Computed values

crystal & symmetry & theory & R(450 nm) [%] & R(550 nm) [%] & R(633 nm) [%] & R(650 nm) [%] \\
\hline
GaHf$_{4}$Ge$_{7}$ & I$\bar{4}$m2 & r2SCAN & 55 & 57 & 58 & 58 \\
Ag$_{4}$Ca$_{2}$Sr$_{3}$ & C2/m & r2SCAN & 64 & 66 & 69 & 70 \\